Calculated properties

Task: estimate the AM05 result for SrCo$_2$As$_2$(101) surface [I4/mmm] (3.8 Å thick layer).
Answer: work function φ 4.30 eV

Task: estimate the DFT-PBE result for RuNi(10$\bar{1}$0) surface [R$\bar{3}$m] (3.8 Å thick layer).
Answer: work function φ 4.70 eV

Task: estimate the DFT-PBEsol result for MnAs(100) surface [Pnma] (10.8 Å thick layer).
Answer: work function φ 4.85 eV

Q: What does DFT-PBE give for the (100) surface of Ag2CuSn [Pmn21] (4.6 Å film)?
A: The work function φ is 4.35 eV.

Task: estimate the DFT-r2SCAN result for PdAuSn$_8$(010) surface [C222] (5.8 Å thick layer).
Answer: work function φ 4.24 eV

Q: What does DFT-PBE give for MoN(10$\bar{1}$0) surface [P6$_3$/mmc] (9.9 Å thick layer)?
A: The work function φ is 4.76 eV.
Measurements on MoN (phase not stated) find a work function of 5.33 eV (capacitor top electrode material).

Task: estimate the DFT-r2SCAN result for epsilon-Ag$_3$Sn(100) surface (9.6 Å thick layer).
Answer: work function φ 4.45 eV

Q: What does DFT (LDA) give for rock-salt LuBi(001) surface [Fm$\bar{3}$m] (6.2 Å thick layer) (remark: doubtful)?
A: The work function φ is 4.50 eV.

Q: What does DFT-r2SCAN give for Pt$_4$Pd(100) surface [C2/m] (12.0 Å thick layer)?
A: The work function φ is 5.54 eV.

Q: What does DFT-r2SCAN give for Ag(0001) surface [R$\bar{3}$m] (7.3 Å thick layer) (remark: doubtful: the k-mesh, or the interpolation on it, may be too coarse)?
A: The work function φ is 4.58 eV.
Measurements on Ag (phase not stated) find a work function of 4.46 eV (average of literature values).

Q: What does DFT-PBE give for LaCuAl$_3$(100) surface [I4mm] (4.3 Å thick layer)?
A: The work function φ is 3.98 eV.

Q: What does r2SCAN+SOC give for a slab model of the (11$\bar{2}$0) surface of ThHg$_2$ (≈7 Å thick, Hg → In substitution at the outermost Hg sites)?
A: The work function φ is 4.02 eV.

Task: estimate the DFT-PBEsol result for TiZrCN(110) surface [P4/mmm] (9.0 Å thick layer).
Answer: work function φ 3.20 eV

Task: estimate the DFT (LDA) result for Ni$_3$Sn(100) surface [Pmmn] (6.3 Å thick layer).
Answer: work function φ 4.89 eV

Task: estimate the DFT-r2SCAN result for PdAu$_3$(100) surface [I4/mmm] (4.1 Å thick layer).
Answer: work function φ 5.40 eV

Task: estimate the DFT-r2SCAN result for LiPd$_2$Cu(110) surface [Fm$\bar{3}$m] (10.6 Å thick layer).
Answer: work function φ 4.55 eV